HfNi2As2 in #139 was studied in PBEsol+DMFT, where its maximum long-time d-shell magnetic moment in the paramagnetic phase equals 0.048 μB, its maximum equal-time d-shell moment equals 0.965 μB and its quasiparticle mass enhancement equals 1.172.
C4H12F4O2Se2Sn2 in P-1 was studied in rVV10, where its lowest zone-center optical phonon frequency (negative if imaginary) equals 51.56 cm^-1.